clean m-HfO<sub>2</sub>(-111), one impact of a neutral 5 eV O atom, incident along the normal, aimed at a point 0.1 Å from the highest Hf atom, on a line that passes 1.69 Å from O at the top and 0.10 Å from Hf 0.9 Å below the top, slab at 0 K, depths below the host's highest atom, negative above it by r2SCAN molecular dynamics (remark: the total energy wasn't well conserved; one trajectory, not a mean) => rise in potential energy 55 fs into the simulation 0.99 eV, rise in potential energy 66.8 fs into the simulation 2.18 eV, rise in potential energy 80 fs into the simulation 1.22 eV, rise in potential energy 93 fs into the simulation 2.04 eV, rise in potential energy 135.8 fs into the simulation 2.08 eV, rise in potential energy 176.5 fs into the simulation 1.34 eV